Computed values

## HgGeSe2 (Pmn2_1), +2.4% (001) biaxial strain, out-of-plane dimension fixed
GGA-PBEsol results
hole conductivity effective mass (directional harmonic mean): 0.872 mₑ
strain energy per atom: 5.586 meV atom⁻¹
mean in-plane stress σ_∥ (positive = tensile): 1.511 GPa

## CuAu-I GaAlAs2, [100] axis strained by +3%, remaining dimensions unchanged
PBE+D3(BJ) results
hole conductivity effective mass (directional harmonic mean): 0.158 mₑ